Computed values

single water molecule incorporated molecularly or as two hydroxyl groups in amorphous InGaZnO₄ with a low density of 4.75 g cm⁻³, void-adjacent site average
functional: DD-PBE0
remark: a learned potential made the glass; not checked against measurements, and a related check on crystals missed
energy change on splitting the molecule into two hydroxyl groups: -0.49 eV

one added water molecule (whole or as two hydroxyls) in amorphous In-Zn oxide (In:Zn = 5:1), at a site beside a void where it rests at charge 0 as two hydroxyls, with O bonded to In at 2.17 Å, In at 2.30 Å, In at 2.34 Å, and O bonded to In at 2.17 Å, In at 2.32 Å, In at 2.58 Å
functional: r2SCAN
remark: a learned potential made the glass; not checked against measurements, and a related check on crystals missed; one site in one model
energy change on splitting the molecule into two hydroxyl groups: -0.18 eV

one added water molecule (whole or as two hydroxyls) in amorphous In-Ga oxide (In:Ga = 1:2), at a site beside a void where it rests at charge 0 as two hydroxyls, with O bonded to Ga at 1.97 Å, In at 2.20 Å, In at 2.64 Å, and O bonded to Ga at 1.90 Å, Ga at 1.97 Å
functional: HISS
remark: a learned potential made the glass; not checked against measurements, and a related check on crystals missed; one site in one model
energy change on splitting the molecule into two hydroxyl groups: -1.10 eV